Computed values

compound  space group  theory  computed absorption onset relative to the band gap [eV]  threshold energy for direct absorption of 10 per micrometer [eV]  coefficient of direct absorption for 589 nm light [per μm]  limiting efficiency of a 0.5-micrometre-thick solar cell based on the direct absorption spectrum [%]
Rb3Mn2PdCl9  P-3m1, #164  r2SCAN+U+rVV10 shifted to the HSE06 gap  0.12  2.84  0.00  14.2
Fr3RbS2  P-4m2, #115  r2SCAN+rVV10 shifted to the HSE06 gap  0.75  3.55  0.00  3.3